| compound | symmetry | case | theory | remark | result |
|---|---|---|---|---|---|
| Au₂Cu₄Sn₃Bi₃ | P3m1 | neutral vacant Cu site (site 1 of 4), 36 atoms/cell | HSE06 | - | density of electronic states g(E) within roughly 0.4 eV on either side of the Fermi level 0.376 states/eV per atom |
| Sc5TeSe5 | P-1 | - | r2SCAN | - | density of electronic states g(E) within roughly 0.4 eV on either side of the Fermi level 0.474 states/eV per atom |
| PtNi₂CuAl₄ | Pmmm | - | vdW-DF-cx | - | density of electronic states g(E) within roughly 0.4 eV on either side of the Fermi level 0.320 states/eV per atom |
| TiCuAgF₈ | P3m1 | - | LDA | - | density of electronic states g(E) within roughly 0.4 eV on either side of the Fermi level 0.619 states/eV per atom; spin polarization near the Fermi level -13.07 %; largest on-site spin moment 0.155 μB |
| Ba₃FeN₃ | P6₃/m | Cl-on-N substitution, 1/12 substitution | TM | doubtful | density of electronic states g(E) within roughly 0.4 eV on either side of the Fermi level 0.306 states/eV per atom; spin polarization near the Fermi level 13.00 %; total spin moment m_s of the cell 4.17 μB; largest on-site spin moment 2.030 μB |
| W₂Mo₂Ru₁₀AgIr | Imm2 | - | HSE06 | - | density of electronic states g(E) within roughly 0.4 eV on either side of the Fermi level 0.488 states/eV per atom; ΔE_mix vs. Amm2 WMoRu₅Ag and Amm2 WMoRu₅Ir -13.77 meV/atom |
| MgRuIrSn | F4̄3m | - | HSEsol | - | density of electronic states g(E) within roughly 0.4 eV on either side of the Fermi level 0.238 states/eV per atom |
| TiHf₂TaSe₈ | C2/m | Te-on-Se substitution (next to 1 Hf and 2 Ta), 1/24 substitution | TM | - | density of electronic states g(E) within roughly 0.4 eV on either side of the Fermi level 0.365 states/eV per atom |
| BaTiRhP₂ | I4̄m2 | neutral vacant Ti site, 25 atoms/cell | r2SCAN | - | density of electronic states g(E) within roughly 0.4 eV on either side of the Fermi level 0.544 states/eV per atom |
| BiSb2Te4 | R-3m | neutral Sb-on-Te antisite (3-fold site), 28-atom cell | r2SCAN+D3(BJ) | doubtful | density of electronic states g(E) within roughly 0.4 eV on either side of the Fermi level 0.390 states/eV per atom |
| SrMg2Pd | Cmcm | - | r2SCAN+SOC | - | density of electronic states g(E) within roughly 0.4 eV on either side of the Fermi level 0.526 states/eV per atom |
| La₂AuIn₈ | P4/mmm | Ba-on-La substitution, 1/8 substitution | optB88-vdW | - | density of electronic states g(E) within roughly 0.4 eV on either side of the Fermi level 0.449 states/eV per atom |
| A15 Cr₃Rh | Pm3̄n | - | optB86b-vdW | - | density of electronic states g(E) within roughly 0.4 eV on either side of the Fermi level 1.471 states/eV per atom |
| TiSi4TaC6 | P3m1 | Ge substituting for Si (site 1 of 4), 1 in 16 | HSE06 | - | density of electronic states g(E) within roughly 0.4 eV on either side of the Fermi level 0.137 states/eV per atom |
| YIn₂Sc₃Pd₆ | Immm | - | r2SCAN+D3(BJ)-ATM | - | density of electronic states g(E) within roughly 0.4 eV on either side of the Fermi level 0.526 states/eV per atom |
| Ba3Fe2AlO9 | P-3m1 | - | r2SCAN | - | density of electronic states g(E) within roughly 0.4 eV on either side of the Fermi level 0.266 states/eV per atom; spin polarization near the Fermi level 26.72 %; largest on-site spin moment 3.076 μB |
| LaAu₆Si₂ | P4/mmm | neutral La self-interstitial, 36 atoms/cell | HISS | - | density of electronic states g(E) within roughly 0.4 eV on either side of the Fermi level 0.282 states/eV per atom |
| MoN | Pm3̄m | O-on-N substitution, 1/12 substitution | r2SCAN+rVV10 | - | density of electronic states g(E) within roughly 0.4 eV on either side of the Fermi level 0.360 states/eV per atom |
| A15 Ti₃Ir | - | Rh-on-Ir substitution, 1/8 substitution | LDA | - | density of electronic states g(E) within roughly 0.4 eV on either side of the Fermi level 1.387 states/eV per atom |
| MgPt6Pd | Fm-3m | neutral Pd vacancy, 32-atom cell | r2SCAN | - | density of electronic states g(E) within roughly 0.4 eV on either side of the Fermi level 0.930 states/eV per atom |
| Pd₂Si | Fm3̄m | - | HSE06 | - | density of electronic states g(E) within roughly 0.4 eV on either side of the Fermi level 0.417 states/eV per atom |
| Ti₄NbC₄ | I4/m | N-on-C substitution, 1/16 substitution | r2SCAN+D3(BJ) | - | density of electronic states g(E) within roughly 0.4 eV on either side of the Fermi level 0.361 states/eV per atom |
| MgCuSi | P31m | - | LDA | - | density of electronic states g(E) within roughly 0.4 eV on either side of the Fermi level 0.375 states/eV per atom |
| La₂Zn₅Al₃ | P4̄m2 | - | r2SCAN+SOC | - | density of electronic states g(E) within roughly 0.4 eV on either side of the Fermi level 0.403 states/eV per atom |